compound & space group & method & remark & result \\
\hline
YSc4In2N7 & C2/m & PBEsol & - & VRH shear modulus G 121.7 GPa; VRH Young's modulus 301.2 GPa; Hill-averaged Poisson ratio 0.238 \\
tetragonal Ta4AlSi & I422, No. 97 & MACE-MPA-0 (machine-learned potential) & - & VRH shear modulus G 91.05 GPa; VRH Young's modulus 240.4 GPa; elastic modulus C11 330.2 GPa; elastic modulus C12 193.1 GPa; elastic modulus C13 163.7 GPa; elastic modulus C33 311.6 GPa \\
monoclinic ZnCdGe2P2As2 & C2, No. 5 & PBEsol & - & VRH shear modulus G 38.18 GPa; VRH Young's modulus 97.26 GPa; max. Γ phonon freq. (computed cell) 358.7 cm-1; ΔH_mix relative to CdGePAs (C2) and ZnGePAs (C2) 8.323 meV atom⁻¹; Hill-averaged Poisson ratio 0.274; polycrystalline longitudinal sound velocity 4.958 km s⁻¹ \\
monoclinic Nb2ZrVB3 & Cm, No. 8 & PET-OMAD-S (machine-learned potential) & - & VRH shear modulus G 106.0 GPa; VRH Young's modulus 262.4 GPa; max. Γ phonon freq. (computed cell) 655.2 cm-1; ΔH_mix relative to Nb2V2B3 (C2/m) and Nb2Zr2B3 (C2/m) 31.72 meV atom⁻¹; Hill-averaged Poisson ratio 0.238; polycrystalline longitudinal sound velocity 6.941 km s⁻¹ \\
cubic SrIn2O4 & Fd-3m, No. 227 & r2SCAN & - & VRH shear modulus G 30.86 GPa; VRH Young's modulus 85.76 GPa; elastic modulus C11 147.1 GPa; elastic modulus C12 120.4 GPa; elastic modulus C44 53.54 GPa; Hill-averaged Poisson ratio 0.390 \\
hexagonal ZrPtSi & P-62m, No. 189 & PBEsol & - & VRH shear modulus G 91.79 GPa; VRH Young's modulus 238.3 GPa; elastic modulus C11 310.4 GPa; elastic modulus C12 142.2 GPa; elastic modulus C13 142.4 GPa; elastic modulus C33 296.9 GPa \\
triclinic Sb2Te2SeS & P-1, No. 2 & PET-OMAD-S+D3(BJ) (machine-learned potential) & - & VRH shear modulus G 14.45 GPa; VRH Young's modulus 38.69 GPa; max. Γ phonon freq. (computed cell) 286.7 cm-1; Hill-averaged Poisson ratio 0.338; polycrystalline longitudinal sound velocity 3.013 km s⁻¹; transverse sound velocity vt of the polycrystalline aggregate 1.489 km s⁻¹ \\
tetragonal AgSO4 & I-4, No. 82 & MACE-MPA-0 (machine-learned potential) & doubtful: it relaxed to a cell whose proportions differ from the given one's by over 8% & VRH shear modulus G 11.60 GPa; VRH Young's modulus 28.05 GPa; elastic modulus C11 51.65 GPa; elastic modulus C12 -4.44 GPa; elastic modulus C13 12.42 GPa; elastic modulus C33 14.94 GPa \\